Within GGA-PBEsol, Nb2V3Cr [Cmmm, No. 65] is found to have a density of states within about 0.4 eV of the Fermi energy of 1.392 states/eV per atom, a Hill shear modulus of 35.37 GPa, a Hill Young's modulus E_H of 100.1 GPa, a maximum phonon frequency at Γ (simulation cell) of 276.8 cm-1, a V5Cr–Nb5Cr mixing energy (Cmmm endmembers as reference) of 45.66 meV/atom and a Poisson's ratio ν_H in the Hill approximation of 0.415. Within GGA-PBEsol, TiV3C4 [Pmm2, No. 25] is found to have a density of states within about 0.4 eV of the Fermi energy of 0.615 states/eV per atom, a Hill shear modulus of 64.71 GPa, a Hill Young's modulus E_H of 176.0 GPa, a maximum phonon frequency at Γ (simulation cell) of 708.7 cm-1, a Poisson's ratio ν_H in the Hill approximation of 0.360 and a longitudinal acoustic velocity (polycrystalline average) of 8.123 km/s. Nb8AsP7 [Cmm2] (+0.8% biaxial strain in the (010) plane) was studied in r2SCAN+SOC, where its density of states within about 0.4 eV of the Fermi energy equals 0.234 states/eV per atom, its total energy per atom referenced to zero strain equals 2.043 meV/atom and its mean in-plane stress (negative in compression) equals 2.466 GPa. La2Rh [Pnnm, No. 58] was studied in r2SCAN+SOC, where its density of states within about 0.4 eV of the Fermi energy equals 0.968 states/eV per atom.